DFT results

| Formula | Case | Theory | Remark | Result |
|---|---|---|---|---|
| the reaction AlH3* → AlH2* + H* on Al-terminated γ-TiAl(110) | - | optB88-vdW//rev-vdW-DF2 | this method puts whole depositions too far uphill | surface reaction energy ΔE, each adsorbate in its own cell -0.41 eV |
| TiN(111) capped by 1 ML O in the next-layer N positions, with one in three O bearing H | reaction OH* + BuPO3H2 → O2P(OH)Bu* + H2O (BuPO3H2 = butylphosphonic acid), 0.93 nm² of surface per supercell | r2SCAN+rVV10 | not checked against measurements | reaction energy to the fully separated products, referenced to the separated reactants -0.47 eV |
| MoO$_2$F* → MoO$_2$* + F* on Mo(110) precovered with 10.7 O/nm² | slab area 1.12 × 10⁻¹⁴ cm² per cell | RPBE//rev-vdW-DF2 | this method puts whole depositions too far uphill; the layer rearranges into a higher form than its reference, and a lower one may exist; the layer has a lower arrangement that the search missed | surface reaction energy ΔE, each adsorbate in its own cell 1.03 eV |
| the reaction MoO(H2O)N* → MoON* + H2O* on Mo/N-terminated β-Mo2N(001) | - | r2SCAN+rVV10//rev-vdW-DF2 | this method puts whole depositions too far uphill | surface reaction energy ΔE, each adsorbate in its own cell 0.17 eV |
| acetylacetonate transfer from adsorbed Al(acac) to the Co(0001) surface to leave a bare Al adatom | acac: acetylacetonate | RPBE//rev-vdW-DF2 | this method puts whole depositions too far uphill | surface reaction energy ΔE, each adsorbate in its own cell 2.49 eV |
| amorphous SiO$_2$ with 4.1 OH/nm² | reaction O-H* + Ru(dmbd)(CO)3 → O-Ru(CO)3(dmbd·H)* (Ru(dmbd)(CO)3 = tricarbonyl(2,3-dimethylbutadiene)ruthenium) at a full inhibitor layer of butylphosphonic acid (bound by BuPO3H2 + OH* → PC4H10O3* + H2O; 3.4 per nm²), less one molecule per cell,, 1.45 nm² of surface per supercell | optB88-vdW//r2SCAN+rVV10 | not checked against measurements; one patch of a glass that a learned potential made; the slab has a lower form | energy of the adsorbed products relative to the separated reactants -0.08 eV |
| amorphous Si3N4 with 4.3 NH2 and 4.3 NH per nm² | reaction N-H* + HfCl4 → N-HfCl3* + HCl at a full inhibitor layer of butanoic acid (bound by nPrCOOH + NH2* → C4H7O2* + NH3; 4.3 per nm²), 1.16 nm² cell | optB88-vdW//r2SCAN+rVV10 | not checked against measurements; its edge-sharing tetrahedra may be unusually reactive; one patch of a glass that a learned potential made; the slab has a lower form | reaction energy to the fully separated products, referenced to the separated reactants -0.11 eV |
| reaction Rh(chd)* → Rh(cyclo[CH2CHCHCHCHCH])* + H* on Rh(211) | chd: 1,3-cyclohexadiene | rev-vdW-DF2 | this method puts whole depositions too far uphill | surface reaction energy ΔE, each adsorbate in its own cell -0.44 eV |
| (2×1)-reconstructed Si(001) slab with the remaining surface sites capped by Cl atoms | reaction GeH2(g) → GeH2* (addition to dangling bonds; the Ge atom bridges the two sites) at the two atoms of one dimer (bare Si and bare Si), simulation box cross-sectional area: 2.36 nm2 | RPBE//r2SCAN+rVV10 | not checked against measurements | ΔE$_{rxn}$ (separated reactants → product) -2.43 eV |
| elementary step *NiCl$_2$ + *Al → *AlCl + *NiCl on the Al–Ni-terminated (110) surface of NiAl | - | RPBE//rev-vdW-DF2 | this method puts whole depositions too far uphill | surface reaction energy ΔE, each adsorbate in its own cell -1.18 eV |
| SiBr$_3$CH$_3$* fragmentation step giving SiBr$_3$* + CH$_3$* on an W(110) slab | - | optB88-vdW//rev-vdW-DF2 | not checked against measurements | surface reaction energy ΔE, each adsorbate in its own cell -1.58 eV |
| otherwise clean AlN(11-20) | reaction NH2* → NH* + H* (decomposition of an adsorbed fragment; the group's H moves to a surface N atom that is three or more bonds from its site, and its N atom bonds to a surface Al atom that is two bonds from its site) at two bonded surface atoms (Al-NH2 and N-H), simulation box cross-sectional area: 1.07 nm2 | RPBE//r2SCAN+rVV10 | not checked against measurements | reaction energy 1.60 eV |
| bond-breaking step that turns adsorbed SiFI2 into adsorbed SiI2 plus fluorine adatom on Ni/Si-terminated NiSi(111) | - | optB88-vdW//rev-vdW-DF2 | not checked against measurements; the surface itself rearranges; a bond is so stretched that an adsorbate may be little more than its pieces | surface reaction energy ΔE, each adsorbate in its own cell -0.53 eV |
| the reaction SiH3N(C(CH3)(NCH3))(CH3)* → SiH2N(C(CH3)(NCH3))(CH3)* + H* on Si-terminated CoSi2(111) | - | optB88-vdW//rev-vdW-DF2 | not checked against measurements | surface reaction energy ΔE, each adsorbate in its own cell -1.41 eV |
| otherwise clean Si(001)-2×1, with its top layer of Ge | reaction AsH* → As* + H* (decomposition of an adsorbed fragment; the group's H moves to a surface Ge atom that is two bonds from its site) bridging the two atoms of one dimer (Ge and Ge), simulation box cross-sectional area: 2.36 nm2 | RPBE//r2SCAN+rVV10 | not checked against measurements | reaction energy 0.23 eV |
| *CH$_2$C(CH$_2$)CH$_2$O + *O → *CH$_2$C(CH$_2$)CHO + *OH on Ru(10$\bar{1}$1) | - | RPBE//rev-vdW-DF2 | not checked against measurements | surface reaction energy ΔE, each adsorbate in its own cell 0.14 eV |
| reaction Ru(Cp)* → Ru(cyclo[CCHCHCHCH])* + H* on Ru/Si-terminated CsCl-type RuSi(110) | - | RPBE//rev-vdW-DF2 | this method puts whole depositions too far uphill | surface reaction energy ΔE, each adsorbate in its own cell 0.98 eV |
| SiHCl$_3$(a) → SiCl$_3$(a) + H(a) on the Si-terminated (111) face of TiSi$_2$, Strukturbericht C54 | - | RPBE//rev-vdW-DF2 | not checked against measurements; an adsorbed state has a lower form, perhaps behind a barrier; a pose with a barely broken bond is lower | surface reaction energy ΔE, each adsorbate in its own cell -0.29 eV |
| surface reaction CH$_3$C(C)CH_ads → CH$_3$CC_ads + CH_ads at the Al/Sc-terminated (111) surface of Al$_3$Sc | - | r2SCAN+rVV10//rev-vdW-DF2 | not checked against measurements | surface reaction energy ΔE, each adsorbate in its own cell 0.50 eV |
| amorphous SiO2 with one OH group to six Si (modelled as Si36O75H6) | reaction Si-OH + H2 → Si-H + H2O of one molecule with one Si-OH bond, at one 1.62 Å bond picked as typical, with the attacked Si bonded to 4 O, and the leaving O to 1 H and 1 Si at an angle of 124° to the bond | rev-vdW-DF2 on r2SCAN+rVV10 geometries | the same calculation in r2SCAN+rVV10 missed its lab check on reaction energies; the glass is a bond-switching model | reaction energy E$_{rxn}$ (w.r.t. the isolated molecule and bare glass, by-product outgassed, negative if downhill) 1.10 eV |
| the reaction Mo(OH)* → Mo* + OH* on Si-terminated Mo3Si(110) | - | r2SCAN+rVV10//rev-vdW-DF2 | this method puts whole depositions too far uphill | surface reaction energy ΔE, each adsorbate in its own cell 0.57 eV |
| the reaction Al(N(CH3)2)(Me-amd)* → Al(N(CH3)2)* + Me-amd* on Al-terminated RuAl(100) | Me-amd: N,N'-dimethylacetamidinate | rev-vdW-DF2 | this method puts whole depositions too far uphill | surface reaction energy ΔE, each adsorbate in its own cell -0.18 eV |
| BHCl$_2$* dissociation to BHCl* + Cl* at the (111) surface of copper | - | r2SCAN+rVV10//rev-vdW-DF2 | not checked against measurements | surface reaction energy ΔE, each adsorbate in its own cell -0.22 eV |
| decomposition of chemisorbed or physisorbed AlH$_2$Cl to surface-bound AlH$_2$ and Cl on Al/Ir-terminated IrAl(110) | - | r2SCAN+rVV10//rev-vdW-DF2 | this method puts whole depositions too far uphill; a bond is so stretched that an adsorbate may be little more than its pieces | surface reaction energy ΔE, each adsorbate in its own cell 0.98 eV |
| CH$_3$CH(CH$_3$)OH* dissociation to CH$_3$CH(CH$_3$)O* + H* at the (111) surface of nickel | - | optB88-vdW//rev-vdW-DF2 | not checked against measurements | surface reaction energy ΔE, each adsorbate in its own cell -0.66 eV |
| (100) germanium with a 2×1 dimer reconstruction and every dimer atom singly F-terminated | etch step (*Ge)GeF3 + HF(g) → *GeH + GeF4(g) (HF breaking the last Ge-Ge back bond; once the site has reacted with 2 F2), simulation box with 1.28 nm² in-plane area | rev-vdW-DF2//r2SCAN+rVV10 | not checked against measurements; may include the relief of strain in an etched pit | E$_{rxn}$ (non-interacting products minus non-interacting reactants) 0.42 eV |
| the reaction CH3NH* → CH2NH* + H* on Sc/Si-terminated ScSi(010) (axes c < a < b) | - | optB88-vdW//rev-vdW-DF2 | not checked against measurements | surface reaction energy ΔE, each adsorbate in its own cell 0.58 eV |
| amorphous HfO2 with 6.7 OH per nm² | reaction O-H* + HfCp(NMe2)3 → O-Hf(C5H5)(NMe2)2* + HNMe2 (HfCp(NMe2)3 = (cyclopentadienyl)tris(dimethylamido)hafnium) at a full inhibitor layer of pyrrole (bound by pyrrole + OH* → C4H4N* + H2O; 3.3 per nm²), less one molecule per cell,, 1.19 nm² cell | rev-vdW-DF2//r2SCAN+rVV10 | not checked against measurements; a spectator ligand has slipped on or left its metal; one patch of a glass that a learned potential made | energy of the adsorbed products relative to the separated reactants -0.05 eV |
| fluorosilicate glass (SiOF) with 7% F (modelled as Si36F8O68) | reaction Si-O + HCl → Si-Cl + H-O of one molecule with one Si-O bond, lowest found in a search over such bonds | rev-vdW-DF2 on r2SCAN+rVV10 geometries | the same calculation in r2SCAN+rVV10 missed its lab check on reaction energies; the glass is a bond-switching model | ΔE$_{rxn}$ (vs. free molecule + empty glass, negative = favourable) -0.22 eV |
| reaction HF* + O* → OH* + F* on Al-terminated θ-CuAl2(001) | - | RPBE//rev-vdW-DF2 | not checked against measurements | surface reaction energy ΔE, each adsorbate in its own cell -0.93 eV |
| amorphous TiO2 with 4.1 OH per nm² | reaction O-H* + Ru(PhEt)(Et-chd) → O-Ru(Et-chd)(PhEt·H)* (Ru(PhEt)(Et-chd) = (1-ethyl-1,4-cyclohexadiene)(ethylbenzene)ruthenium), 1.46 nm² cell | r2SCAN+rVV10 | not checked against measurements; one patch of a glass that a learned potential made | energy of the adsorbed products relative to the separated reactants -1.19 eV |
| CH$_3$OH* → CH$_3$O* + H* on Ir(111) precovered with 13.6 F/nm² | slab area 1.03 × 10⁻¹⁴ cm² per cell | r2SCAN+rVV10//rev-vdW-DF2 | not checked against measurements | surface reaction energy ΔE, each adsorbate in its own cell 1.26 eV |